First-principles data

compound & case & theory & remark & H(298 K) − ΣH(free reactants, 298 K) [kJ mol⁻¹] \\
\hline
intermediate of the gas-phase ligand exchange Ir(acac)(CO)2 + BH3 → IrH(CO)2 + BH2OC(CH3)(CHC(CH3)(O)) & singlet, with both the old and the new bonds; acac: acetylacetonate & PW6B95-D3(BJ)//ωB97X-D3(BJ) & not checked against measurements & -62.8 \\
RhCl(CO)2···SiH4 precursor complex on the gas-phase silylation pathway to Rh(SiH3)(CO)2 + HCl & spin singlet & PBE0-D3(BJ)//ωB97X-D3(BJ) & not checked against measurements & -75.8 \\
AlH(CH3)2···Si2Cl6 precursor complex on the gas-phase silylation pathway to Al(SiCl3)(CH3)2 + SiHCl3 & spin singlet & PBE0-D3(BJ)//ωB97X-D3(BJ) & not checked against measurements & -33.4 \\
the reactant complex of the gas-phase silylation ScBr3 + SiH4 → Sc(SiH3)Br2 + HBr & singlet & r²SCAN-D4//ωB97X-D3(BJ) & not checked against measurements & -40.6 \\
product adduct of the vapor-phase abstraction step WOCl4 + SiH3 → WOCl3 + SiH3Cl & S = 1/2 & r²SCAN-D4//ωB97X-D3(BJ) & not checked against measurements; strong spin-orbit coupling is left out & -169.6 \\
reactant complex (RC) of Al(CH3)3(g) + cyclo[OSiH2OSiH2OSiH2OSiH2](g) → Al(OSiH2OSiH2OSiH2OSiH2CH3)(CH3)2(g) & singlet; second reactant: a molecular model of a siloxane ring of four Si; surface modeled: silica & PBE0-D3(BJ)//ωB97X-D3(BJ) & not checked against measurements & -58.1 \\
pre-reaction complex for the gas-phase abstraction reaction TaBr5 + SiH3 → TaBr4 + SiH3Br & S = 1/2 & PW6B95-D3(BJ)//ωB97X-D3(BJ) & not checked against measurements; strong spin-orbit coupling is left out & -24.8 \\
intermediate of the gas-phase abstraction NiCl2 + SiH3 → NiCl + SiH3Cl & doublet, with both the old and the new bonds & r²SCAN-D4//ωB97X-D3(BJ) & not checked against measurements & -161.6 \\
intermediate of the gas-phase reaction WCl5 + Si(NH2)4 → W(NHSi(NH2)3)Cl4 + HCl & doublet, whose only reacting bonds are the old H-N and the new W-N; second reactant: a molecular model of an amino group; surface modeled: silicon nitride & ωB97M-V//ωB97X-D3(BJ) (ωB97X-V for some structures) & not checked against measurements; strong spin-orbit coupling is left out & -45.0 \\
intermediate in the gas-phase oxidative addition of H2 to IrCl3 to give IrH2Cl3 & triplet electronic state, with both the bonds the reaction breaks and those it forms & PW6B95-D3(BJ)//ωB97X-D3(BJ) & not checked against measurements; strong spin-orbit coupling is left out & -58.2 \\
product complex of the gas-phase protolysis Mo(N(CH3)2)4 + CH3OH → Mo(N(CH3)2)3(CH3O) + HN(CH3)2 & spin singlet & PBE0-D3(BJ)//ωB97X-D3(BJ) & not checked against measurements & -43.3 \\
reactant complex of the gas-phase reaction Ru(EtCp)(dmpd) + C6H5OH → Ru(OC6H5)(dmpd) + EtCpH & singlet; second reactant: a molecular model of a phenolic hydroxyl; surface modeled: an oxidised carbon mask, or a resist; EtCpH: 1-ethylcyclopentadiene, dmpd: 2,4-dimethylpentadienyl & ωB97M-V//ωB97X-D3(BJ) & not checked against measurements & -40.2 \\
prereaction complex for gas-phase formation of RhH2(NH2)(CO)3 from RhH(CO)3 and NH3 by oxidative addition (OA) & spin singlet & PW6B95-D3(BJ)//ωB97X-D3(BJ) & not checked against measurements & -30.9 \\
intermediate in the gas-phase ligand metathesis AlF3 + AlH(CH3)2 → AlHF2 + Al(CH3)2F & 2S+1 = 1, both reactant-side and product-side bonds present & ωB97M-V//ωB97X-D3(BJ) & not checked against measurements & -173.1 \\
product complex for the gas-phase protonolysis reaction NbF5 + HCl → NbClF4 + HF & spin singlet & PW6B95-D3(BJ)//ωB97X-D3(BJ) & not checked against measurements & -0.1 \\
prereaction complex for gas-phase formation of Ni(SiH2Cl)Cl(PF3)3 from Ni(PF3)3 and SiH2Cl2 by oxidative addition (OA) & spin singlet & ωB97M-V//ωB97X-D3(BJ) & not checked against measurements & -65.1 \\
post-reactive complex for Ir(CH2CHCH2)(CO)3 + Si2H6 → Ir(SiH3)(CO)3 + SiH3CH2CHCH2 (silylation, gas phase) & spin singlet & r²SCAN-D4//ωB97X-D3(BJ) & not checked against measurements & -95.2 \\
the product complex of the gas-phase protolysis Ru(EtCp)(dmpd) + N2H4 → Ru(NH2NH)(EtCp) + Hdmpd & singlet; Hdmpd: 2,4-dimethyl-1,3-pentadiene, dmpd: 2,4-dimethylpentadienyl & PBE0-D3(BJ)//ωB97X-D3(BJ) & not checked against measurements & 44.5 \\
pre-reaction complex in the gas-phase reaction of Al(CH3)3 with Si(NH2)(OSiH3)3 to give Al(NHSi(OSiH3)3)(CH3)2 and CH4 & singlet; second reactant: a molecular model of an amino group on oxide; surface modeled: silicon oxynitride & PBE0-D3(BJ)//ωB97X-D3(BJ) & not checked against measurements & -91.7 \\
pre-reaction complex for the gas-phase abstraction reaction Zn(C2H5)2 + OH → Zn(C2H4)(C2H5) + H2O & S = 1/2 & PW6B95-D3(BJ)//ωB97X-D3(BJ) & not checked against measurements & -172.4 \\
product adduct in the gas-phase ligand-exchange reaction of ZrCl4 with Al(C2H5)3 to give Zr(C2H5)Cl3 and Al(C2H5)2Cl & spin singlet & ωB97M-V//ωB97X-D3(BJ) & not checked against measurements & -92.3 \\
intermediate of the gas-phase insertion Co(tmeda)Cl2 + SiH2 → Co(SiH2Cl)(tmeda)Cl & quartet, with both the old and the new bonds, off the path; tmeda: tetramethylethylenediamine & PW6B95-D3(BJ)//ωB97X-D3(BJ) & not checked against measurements & -113.6 \\
intermediate of the gas-phase ligand exchange Ir(acac)(CO)2 + SiH2I2 → IrI(CO)2 + SiH2IOC(CH3)(CHC(CH3)(O)) & singlet, with both the old and the new bonds; acac: acetylacetonate & ωB97M-V//ωB97X-D3(BJ) & not checked against measurements & 60.3 \\
reactant complex of the gas-phase reaction Al(CH3CH(CH3)O)(CH3)2 + HOSiH2OSiH2OH → Al(OSiH2OSiH2OH)(CH3CH(CH3)O)(CH3) + CH4 & singlet; second reactant: a molecular model of a pair of neighbouring silanols; surface modeled: silica & r²SCAN-D4//ωB97X-D3(BJ) & not checked against measurements & -122.9 \\